AuSn₅Sb₄(100) (I4/mmm) (4.2 Å thick) was studied in HISS (remark: doubtful: it includes the strain energy of another functional's geometry), where its E_surf equals 0.29 J/m².
Pb₃Sn₂SeTe₄(100) (I4/mmm) (8.9 Å thick) was studied in PBEsol, where its E_surf equals 0.30 J/m².
Within EAM (force field), Pd₄Au₅(100) (I4/mmm) (4.3 Å thick) is found to have an E_surf of 1.45 J/m².
FeCo₄Al₅(110) (P4/mmm) (6.0 Å thick) was studied in EAM (force field), where its E_surf equals 1.36 J/m².
W₂Mo₁₃(110) (P1̄) (8.4 Å thick) was studied in r2SCAN+SOC (remark: doubtful: it includes the strain energy of another functional's geometry), where its E_surf equals 3.47 J/m².
Ti₅GeSb₂(101) (I4/mcm) (6.9 Å thick) was studied in BEEF-vdW (remark: doubtful: it includes the strain energy of another functional's geometry), where its E_surf equals 1.54 J/m².
Ti₃Sn(010) (Cmcm) (5.2 Å thick) was studied in HSEsol (remark: doubtful: it includes the strain energy of another functional's geometry), where its E_surf equals 1.91 J/m².
Rb₂NaRhCl₆(112̄0) (P3̄m1) (10.4 Å thick) was studied in r2SCAN, where its E_surf equals 0.19 J/m².
The (100) surface of CsRbCaCl4 (I4mm) (8.0 Å film) was studied in PBEsol, where its E_surf equals 0.18 J/m².
InGaNAs(010) (Cm) (3.7 Å thick) was studied in r2SCAN, where its E_surf equals 0.25 J/m².
SrMgGe₃(001) (Cmcm) (8.1 Å thick) was studied in LDA (remark: doubtful: it includes the strain energy of another functional's geometry), where its E_surf equals 0.83 J/m².
Within HSE06, Cs₂AgCuBr₆(100) (I4/mmm) (14.8 Å thick) is found to have an E_surf of 0.10 J/m².